When the α-Fe(001) surface (film 4.3 angstroms in thickness) is calculated with PBE+rVV10L, the density of states within about 0.2 eV of the Fermi level is 1.239 states/eV per atom, the spin polarisation near the Fermi level is -69.45 % and the largest spin moment on one atom is 2.926 μB. When a neutral Ge-on-Zr antisite (8-fold site) in Zr3GeO8 (I-42m) (24-atom cell, from the pure elements) is calculated with PBE (remark: doubtful: it includes the strain energy of another functional's geometry), the defect formation energy is 8.22 eV. When the (010) surface of NiAsP (Pca21) (16.7 Å film) is calculated with LDA (remark: doubtful), the density of states within about 0.2 eV of the Fermi level is 0.174 states/eV per atom. We ran r2SCAN on a neutral Nb vacancy in monoclinic YNbO₄ (P2₁) (calculated in a cell of 24 atoms) and found that its mean outward shift of the defect site's first shell of neighbours is 0.466 Å and its largest shift of a host atom is 1.614 Å. We ran PBE on monoclinic Al₃As₃N₈ (Pm) and found that its lattice constant a is 7.837 Å, its lattice constant b is 3.078 Å and its lattice constant c is 7.910 Å. We ran PBE on substitutional Cu on the Al site in cubic Al₃Zn (Pm-3m) (1 of 24 replaced) and found that its substitution energy is -0.14 eV. When substitutional Sr on the K site in orthorhombic K₂SbNbO₆ (Pmm2) (1 of 8 replaced) is calculated with r2SCAN, the substitution energy is -2.79 eV. When In substituting for Zn in MgZnO2 (Pmma) (1 in 8) is calculated with PBE+D3(BJ), the substitution energy is 1.35 eV. We ran PBE on the (10-10) surface of La2Sn (P63/mmc) (9.8 Å film) and found that its surface energy is 0.82 J/m2. We ran PBE+D3(BJ) on an isolated sheet of monoclinic SnSTe (Pm) (thickness of 2 layers) and found that its cleavage energy is 0.37 J/m2. We ran PBEsol on orthorhombic Y₂O₃ (Pbcn) and found that its lattice constant a is 8.274 Å, its lattice constant b is 5.730 Å, its lattice constant c is 5.837 Å, its density is 5.421 g/cm³, its mean distance to the nearest neighbour is 2.223 Å and its mean distance from O to its 4 nearest neighbours is 2.282 Å. In experiments on Y2O3 (cubic, Ia-3), the density is 5.03 g/cm³ (X-ray density). We ran r2SCAN on a neutral N vacancy (site 4 of 4) in monoclinic HfZr₅N₆ (P2/m) (calculated in a cell of 24 atoms) and found that its density of states within about 0.4 eV of the Fermi level is 0.323 states/eV per atom. We ran rev-vdW-DF2 on an isolated sheet of trigonal GaCCl (P-3m1) (1 ML) and found that its mean distance to the nearest neighbour is 2.015 Å, its height between the outermost atoms is 6.692 Å and its lattice constant a is 3.313 Å. We ran HSE06@PBE on the monoclinic ordered Ge₀.₅Si₀.₅O₂(001) surface (P2₁) (film 21.4 angstroms in thickness) and found that its electron affinity is 5.05 eV. We ran PBEsol on the 3C-AlN(110) surface (film 9.3 angstroms in thickness) and found that its mean distance to the nearest neighbour is 1.847 Å, its distance between the film's outermost nuclei is 7.718 Å and its shortest distance between two atoms is 1.787 Å. When substitutional Si on the Ge site in cubic ordered Ta₃Sn₀.₅Ge₀.₅ (Pm-3) (1 of 4 replaced) is calculated with PBE (remark: doubtful: it includes the strain energy of another functional's geometry), the substitution energy is -0.36 eV. We ran PET-OMat-S (machine-learned potential) on rhombohedral Cu₃VSe₃S (R3m) and found that its shear modulus (Hill average) is 21.28 GPa, its Young's modulus (Hill average) is 53.63 GPa, its highest zone-centre vibration of the computed cell is 411.9 cm⁻¹, its energy of mixing from Cu3VSe4 and Cu3VS4 in the P-43m structure is -2.126 meV/atom, its Poisson's ratio (Hill average) is 0.260 and its longitudinal speed of sound in a polycrystal is 3.655 km/s. When the (010) surface of PdAuSn8 (C222) (11.8 Å film) is calculated with PBE, the work function is 4.00 eV. When RuCuAl2 (P4/mmm) is calculated with PET-OMAD-S (machine-learned potential), the lowest optical phonon at the zone centre (negative if imaginary) is 148.2 cm⁻¹. When the (11-20) surface of PbS (P63mc) (6.2 Å film) is calculated with r2SCAN, the computed band gap is 1.43 eV. When bulk PbS (cubic, Fm-3m) is measured, the band gap is 0.41 eV (298 K). We ran PW91 on the rhombohedral ordered ZnS₀.₈Se₀.₂(11-20) surface (R3m) (film 7.8 angstroms in thickness) and found that its computed band gap is 2.56 eV. We ran PBEsol on substitutional P on the C site (site 4 of 7) in rhombohedral SnSi₆C₇ (R3m) (4.76% P substitution) and found that its lattice constant a is 3.176 Å, its lattice constant c is 54.80 Å, its mean distance from the doped site to its 4 nearest neighbours is 2.194 Å and its change in volume per atom is 2.689 %. When the (001) surface of MgGeO3 (C2/m) (11.5 Å film) is calculated with r2SCAN (remark: doubtful: it includes the strain energy of another functional's geometry), the surface energy is 1.46 J/m2. We ran PBEsol on a neutral Be vacancy (site 1 of 5) in monoclinic Be₅CdO₆ (Cm) (36-atom supercell, referenced to the pure elements) (remark: doubtful: it includes the strain energy of another functional's geometry) and found that its defect formation energy is 8.27 eV.